[HSE06-D3(BJ)//r²SCAN+rVV10] clean (010) facet of β-Ga₂O₃, reaction Ga* + 3 HCl(g) + 2 THF(g) → Ga vacancy holding 3 H + GaCl3(THF)2(g) at a top Ga atom (originally bonded to 3 O), 1.37 nm² slab cell (remark: not checked against measurements; the surface is metastable, as it has a lower form): net reaction energy per atom removed = -5.61 eV
[HSE06-D3(BJ)//r²SCAN+rVV10] (111) CdF₂ surface, reaction Cd* + 2 F* + H(Me2amd)(g) → Cd vacancy + CdF(Me2amd)(g) + HF(g) (Me2amd = N,N'-dimethylacetamidinate) at a top Cd atom (originally bonded to 7 F), 1.50 nm² slab cell (remark: r2SCAN+rVV10 missed its lab check on which materials etch): net reaction energy per atom removed = 4.03 eV
[ωB97M-V//r²SCAN+rVV10] LaCl₃ (bulk) (space group P63/m), etch reaction LaCl3(s) + 2 PEt3(g) → LaCl3(PEt3)2(g) (remark: only r2SCAN+rVV10 has a lab check's verdict): net reaction energy per atom removed = 1.40 eV
[HSE06-D3(BJ)//r²SCAN+rVV10] β-ZrF₄(1̄11) surface, reaction Zr* + 4 F* + SiH4(g) → Zr vacancy + ZrHF3(g) + SiH3F(g) at a top Zr atom (originally bonded to 6 F), 1.80 nm² slab cell (remark: r2SCAN+rVV10 missed its lab check on which materials etch): net reaction energy per atom removed = 3.48 eV